Calculated properties

* trigonal C4 Cr1 Mo5 N6 Ta4 in P3m1, No. 156, far pair: rev-vdW-DF2 average DOS within approximately ±0.4 eV of the Fermi level 0.273 states/eV per atom
* monoclinic Sb3 Te4 Y8 in C2/m, No. 12, P replacing Te (site 3 of 3), 1 in 8: PBEsol substitution energy -0.77 eV
* Al1 Ca1 Cu1, slab model of the (100) surface, about 14 Å thick (on the ordered crystal's own axes), with Zn for the outermost Cu: PBEsol average DOS within approximately ±0.2 eV of the Fermi level 0.571 states/eV per atom
* tetragonal P1 S1 U1 in P4/nmm, No. 129, Br replacing S, 25% Br: HSE06 net spin magnetisation per cell 10.11 μ_B, largest atomic spin magnetic moment 2.297 μ_B
* cubic Cu4 Pd1 Pt3 in Im-3m, No. 229: PET-OMAD-S (machine-learned potential) E_form -0.10 eV/atom
* NaH3N2C2O3 in P21/m, P substituting for O (site 1 of 3), 1 in 12: r2SCAN substitution energy 3.75 eV
* tetragonal Au1 Ta1 W1(100) slab in P4/nmm, No. 129, 8.2 Å film: r2SCAN work function 4.24 eV
* monoclinic Ca1 P1 Zn1(001) slab in C2/m, No. 12, 6.3 Å film: r2SCAN computed minimum direct energy gap 1.479 eV